CsCl-type ruthenium monosilicide (Pm-3m) | GGA-PBEsol | formation enthalpy -0.69 eV/atom; vs experimental value: RuSi (phase not stated): formation enthalpy = -67 kJ/mol, or -0.347 eV/atom (298 K)
C4N5S3 (P-1) | r2SCAN+D3(BJ) | formation enthalpy 0.30 eV/atom